- 2H-aluminum nitride, diffusion of interstitial Sn, path: the lowest for long-range travel within one plane, charge 0: PBEsol (remark: depends on the cell's size; a rival form or path lies close; not checked against measurements) lowest principal component of the activation elastic dipole tensor, transition state minus the orientation average of the ground state (positive if the crystal expands) -7.4 eV, second-largest eigenvalue of the migration dipole tensor P_sad − ⟨Pgs⟩, ground state averaged over its orientations, positive sign for dilation -4.5 eV, largest eigenvalue of ΔPij = Pij(saddle) − ⟨Pij(ground state)⟩ averaged over orientations (positive for lattice expansion) 13.5 eV